Cu₂AuZn₅ [I4/mmm, #139] by r2SCAN+SOC → E_form -0.10 eV/atom
Hf3Mo2WN6 [R32] by r²SCAN → E_form -0.98 eV/atom
TiW₂S₅Te [Cm, #8] by rVV10 → E_form -0.85 eV/atom
Sn₂Cu₅Ni [Amm2, #38] by optB86b-vdW (remark: doubtful: it includes the strain energy of another functional's geometry) → E_form -0.04 eV/atom
ZnRb₂GeSe₄ [I4̄2m, #121] by PET-MAD-S 1.6 (machine-learned potential) → E_form -0.98 eV/atom
Sc₂Y₂Ge₂N [I4/mmm, #139] by r2SCAN+SOC → E_form -1.36 eV/atom
BiSc₃Se₄Te₂ [Cm, #8] by r2SCAN+rVV10 → E_form -1.42 eV/atom
Ir5LiAl4 [P4/mmm] by HSE06 (remark: doubtful: it includes the strain energy of another functional's geometry) → E_form -0.99 eV/atom
HgMgS₂ [I4̄2d, #122] by PET-MAD-S 1.6 (machine-learned potential) → E_form -0.94 eV/atom
GaCuAu₄As [P4/mmm, #123] by LDA (remark: doubtful: it includes the strain energy of another functional's geometry) → E_form 0.07 eV/atom
Cd₄MgAgLa [P4/mmm, #123] by PBEsol → E_form -0.14 eV/atom
Al₄In₂Se₃S₃ [Cm, #8] by rVV10 → E_form -0.74 eV/atom
CdMgO₂ [Pmmn, #59] by MACE-MPA-0 (machine-learned potential) → E_form -1.93 eV/atom
AuAgCa₂P₂ [C2/m, #12] by PET-MAD-S 1.6 (machine-learned potential) → E_form -0.93 eV/atom
PdPtLa₂P₂ [P6̄m2, #187] by LDA → E_form -1.38 eV/atom
Au₂FeSb [I4/mmm, #139] by TM (remark: not the ground state; doubtful: it includes the strain energy of another functional's geometry) → E_form 0.19 eV/atom
BiInCsH [P3m1, #156] by HSE06 → E_form -0.30 eV/atom
RuV₂ [I4/mmm, #139] by revTPSS → E_form -0.33 eV/atom
RbRuF₆ (rubidium hexafluororuthenate(V)) [R3̄m, #166] by LDA (remark: doubtful: it includes the strain energy of another functional's geometry) → E_form -2.30 eV/atom
PbSrBa₂S₄ [P2/m, #10] by vdW-DF-cx → E_form -2.08 eV/atom
Ga2S2Se [I41md] by PET-MAD-S 1.6 (machine-learned potential) → E_form -0.80 eV/atom
IrRu₅CrTi [Amm2, #38] by HSE06 → E_form -0.01 eV/atom
GaMn₂W [Fm3̄m, #225] by PBEsol → E_form -0.12 eV/atom
RuYNaH₆ [F4̄3m, #216] by MACE-MPA-0 (machine-learned potential) → E_form -0.58 eV/atom